* silanol-terminated SiO2 (α-cristobalite, (101) face) with 4.9 single ≡Si–OH sites per nm², O atom (in C4H10AlO3; bonded to O and C; accepting an H bond from O) of the adsorbed product of the step O-AlEt2* + O3 → O-AlEt(CH2CH2-OOOH)* (earlier: AlEt3 monomer binds at O-H and loses Et as C2H6), coverage = 0.61/nm2: r2SCAN+rVV10 (remark: the product may have lower forms) interatomic distance between bonded O atoms 1.44 Å, bond distance R(O–C) 1.45 Å, H···acceptor distance of the hydrogen bond accepted from O 1.93 Å, height h above the top non-H atom of the adsorbate-free slab 2.0 Å